DFT results

* Au5 La2 Zn3 (Ibam): r2SCAN mean atomic volume 20.9 Å³/atom